First-principles data

At the r2SCAN meta-GGA level, rhombohedral Al2HfMgN4 (R-3m, #166) shows a volume of 11.1 Å³/atom.
According to GGA-PBEsol, LaPdSi (P213) has a density of 6.91 g/cm³ and a states at Fermi level of 0.56 per eV per atom.
According to r2SCAN meta-GGA, monoclinic AcKNb2O7 (Cc, #9) has an energy of formation of -3.10 eV/atom.
At the GGA-PBEsol level, CaPdZn4 (P-6m2) (wavelength: 532, thickness: 10) shows a yellowness b* of 24, a chroma C* of 24, a share of sunlight that a flat surface absorbs of 28 %, a transmittance of daylight through a film 10 nm thick of 46 %, a width of the hyperbolic range of photon energy of 0.00 eV and a contrast of the reflectance between polarisations at 532 nm of 15 points.
At the r²SCAN+rVV10 level, RbIF2 (Pa-3) shows an energy of formation of -1.97 eV/atom.
At the HSE06+D3 level, monoclinic Hg2PbS2Se (C2, #5) shows a net moment of 0.00 μB/atom.
At the r²SCAN with independent particles and HSE06's gap level, rhombohedral InSiTe3 (R-3, #148) shows a limiting solar efficiency of a film 50 nm thick of 18.1 %.
According to r²SCAN+rVV10, trigonal O8S2ScTl (P-3m1, #164) has a density of 3.96 g/cm³, an energy above competing phases of 12 meV/atom and a cohesive energy of 4.99 eV/atom.